Simulation summary

cubic MgLaCuZn (110) surface in F-43m, film 4.9 angstroms in thickness
functional: HSE06
vacuum work function: 2.8 eV

hexagonal Ca3NiAl3Si2 (10-10) surface in P-62m, film 5.9 angstroms in thickness
functional: HSE06
vacuum work function: 3.5 eV

orthorhombic ScGeSe3 in Cmc21, ultrathin sheet, 2-layer
functional: vdW-DF-C09
vacuum work function: 5.8 eV

rhombohedral IrRh2Pt (11-20) surface in R-3m, film 4.1 angstroms in thickness
functional: PBEsol
vacuum work function: 4.9 eV

Ti5Co3Al2 in P4/mmm, (110) surface, 8.1 Å film
functional: r²SCAN
remark: doubtful
vacuum work function: 4.2 eV

tetragonal Nb5Se2 in I4/mmm, ultrathin sheet, 2-layer
functional: LDA
vacuum work function: 4.3 eV

ScPt2In, thin (110)-oriented layer, ~9 Å thick, outermost In replaced by Ga
functional: LDA
vacuum work function: 4.4 eV

rhombohedral PdNi2Si4 (11-20) surface in R-3m, film 9.1 angstroms in thickness
functional: N12
vacuum work function: 4.5 eV

Ti6Ru5Ir in Immm, (001) surface, 6.5 Å film
functional: MS-PBEl
vacuum work function: 4.5 eV

orthorhombic Y2InN (001) surface in Cmcm, film 9.6 angstroms in thickness
functional: TM
vacuum work function: 3.1 eV

SrAuZn3 in I4mm, (100) surface, 8.5 Å film
functional: HSE06
vacuum work function: 3.3 eV

tetragonal TbTi2Ga4 (101) surface in I4/mmm, film 4.2 angstroms in thickness
functional: HSE06
vacuum work function: 4.4 eV